Calculated properties

r2SCAN predicts that SrMg₂Ag (#63) has an E_f of -0.2 eV/atom.
revTPSS predicts that Co₇Ni (#225) (remark: doubtful: it includes the strain energy of another functional's geometry) has an E_f of 0.0 eV/atom.
rSCAN gives Cs₃TaSe₄ (#121) an E_f of -1.2 eV/atom.
PBEsol+D3 predicts that AuInGeS₄ (#82) has an E_f of -0.4 eV/atom.
r2SCAN predicts that Li₃MgRh₄Zn₄ (#8) has an E_f of -0.3 eV/atom.
PET-OMat-S (machine-learned potential) predicts that Mo2PdNiSi2 (F-43m) has an E_f of 0.1 eV/atom.
r2SCAN+rVV10 gives La₂PdAs₂ (#194) (remark: doubtful: it includes the strain energy of another functional's geometry) an E_f of -1.6 eV/atom.
PET-OMat-S (machine-learned potential) gives Pb₃MgSnSe₅ (#166) (R3̄m ordering, 0% unlike pairs) an E_f of -0.6 eV/atom.
SCAN gives Mg₂SiSe₄ (#164) (remark: doubtful: it includes the strain energy of another functional's geometry) an E_f of -1.0 eV/atom.
HSE06 predicts that Li₂Se₂BiPS₂ (#6) (remark: doubtful: it includes the strain energy of another functional's geometry) has an E_f of -0.6 eV/atom.
HSE06 predicts that Co2Cu2Ni3 (Cm) (remark: doubtful: the cell isn't fully relaxed) has an E_f of 0.0 eV/atom.
LDA predicts that Ge3ZnS3Se (R3m) (remark: doubtful: it includes the strain energy of another functional's geometry) has an E_f of -0.4 eV/atom.
RPA@r2SCAN predicts that Ta₃Cr₂ (#139) has an E_f of 0.0 eV/atom.
HSE06 predicts that Hg₃ZnSTe₃ (#160) (remark: doubtful: it includes the strain energy of another functional's geometry) has an E_f of -0.3 eV/atom.
r2SCAN gives BaPbTi₂O₆ (#38) an E_f of -3.0 eV/atom.
SCAN+rVV10 gives Pb5S2Se2Te (C2/m) (remark: doubtful: it includes the strain energy of another functional's geometry) an E_f of -0.5 eV/atom.
GAM predicts that Ag₄Pt₃ (#44) (remark: doubtful: it includes the strain energy of another functional's geometry) has an E_f of 0.1 eV/atom.
LDA gives Ti₄CoNi₃ (#2) (P1̄ ordering, 50% unlike pairs) (remark: doubtful: it includes the strain energy of another functional's geometry) an E_f of -0.4 eV/atom.
PBEsol gives Ni₂Cu₅ (#166) an E_f of 0.0 eV/atom.
AM05 predicts that BaSr₂Sc₄O₉ (#166) (remark: doubtful: it includes the strain energy of another functional's geometry) has an E_f of -3.2 eV/atom.
PBEsol gives Li₅AgS₄ (#12) an E_f of -0.9 eV/atom.
PBEsol gives MnCo₂Ir₂ZnGa₂ (#99) an E_f of -0.3 eV/atom.
MS-PBEl gives Co₄CuSn₅ (#123) (remark: doubtful: it includes the strain energy of another functional's geometry) an E_f of 0.1 eV/atom.
MACE-MPA-0 (machine-learned potential) predicts that Zr₄Ag₃Au₅ (#107) has an E_f of -0.3 eV/atom.
PBEsol predicts that Mg₂ScN (#166) has an E_f of -0.3 eV/atom.
PBEsol predicts that Al2LaSi2 (P4/mmm) has an E_f of -0.4 eV/atom.
PET-OMat-S (machine-learned potential) gives NbTa₅Mo₆ (#71) an E_f of -0.2 eV/atom.
SCAN+rVV10 predicts that Al₁₃C₂ (#166) has an E_f of 0.2 eV/atom.
PBEsol gives LaNiO₆Cl (#149) (remark: not the ground state) an E_f of -0.9 eV/atom.
MS-PBEl gives Fe8Au (Immm) (spins ferromagnetic) (remark: doubtful: it includes the strain energy of another functional's geometry) an E_f of 0.0 eV/atom.
PBEsol predicts that LaNi₂TaO₆ (#146) has an E_f of -2.2 eV/atom.
PET-MAD-S 1.6 (machine-learned potential) predicts that Ca₆SnSiNF (#216) has an E_f of -1.3 eV/atom.